First-principles data

formula	case	theory	remark	result
Si dangling bond (backed by two Ge and one O) with added O near the interface of HfO2/SiO2 on Si0.75Ge0.25(001) strained to Si	0.4 Å into the Si₀.₇₅Ge₀.₂₅ from interface 4, lower (001) face of Si₀.₇₅Ge₀.₂₅ against SiO₂	HISS	one site in one model; the site was built around H, so may be tight; a lower structure may be missing; the passivant also bonds to other atoms; includes a wider rearrangement of the stack; not checked against measurements	energy of reaction for passivation, with the atomic chemical potential fixed by O₂ molecules and EF at the centre of the Si₀.₇₅Ge₀.₂₅ band gap (negative if energy is released) -3.82 eV; passivation reaction energy (negative if exothermic) from H2O, releasing H2 (Fermi level at mid-gap of Si0.75Ge0.25) -1.07 eV
a Se vacancy with added O near the interface of amorphous HfO2 on monolayer WSe2	1.6 Å into the monolayer WSe2 from interface 1	HISS	one site in one model; not checked against measurements	passivation reaction energy (negative if exothermic) exchanging atoms with O2 molecules (Fermi level at mid-gap of monolayer WSe2) -4.48 eV; passivation reaction energy (negative if exothermic) from H2O, releasing H2 (Fermi level at mid-gap of monolayer WSe2) -1.72 eV
Si(001)/SiO₂ system	Si dangling bond (backed by three Si, a model of the Pb1 centre) with added O near the interface, depth in Si = 0.7 Å, relative to interface 2	r²SCAN	one site in one model; the site was built around H, so may be tight; a lower structure may be missing; not checked against measurements	passivation reaction energy referenced to molecular O₂ (EF at Si mid-gap, negative = exothermic) -2.52 eV; passivation reaction energy (negative if exothermic) from H2O, releasing H2 (Fermi level at mid-gap of Si) -0.04 eV